Simulation summary

Compound, Symmetry, Case, Method, Remark, Result
orthorhombic strontium thulium oxide SrTm2O4, Pnma, at 600 K, r2SCAN meta-GGA, -, lattice component of thermal conductivity (κl) 3.1 W m-1 K-1; isotopically pure lattice thermal conductivity 3.1 W m-1 K-1; lattice thermal conductivity including grain-boundary scattering (100 nm grains) 2.5 W m-1 K-1; phononic thermal diffusivity 1.1 mm²/s; ρc_v 2.82 MJ/(m³ K); heat-capacity-weighted anharmonic linewidth-to-frequency ratio in percent 4.9
orthorhombic ErISe, Pmmn, -, r2SCAN+rVV10, -, Er-projected mean phonon frequency 102 1/cm; Se-projected mean phonon frequency 145 1/cm; I-projected mean phonon frequency 79 1/cm
SrSF, Cmce, -, r2SCAN meta-GGA, without LO-TO splitting, top zone-centre optical mode 494 1/cm
tetragonal AgCuHgS4Sn, I-4, at 300 K, r2SCAN meta-GGA, -, third-order anharmonic force in classically sampled thermal configurations as a percent of the harmonic force 25; % of heat-carrying phonon scattering from 4ph processes 33; coherence contribution to lattice thermal conductivity in percent 11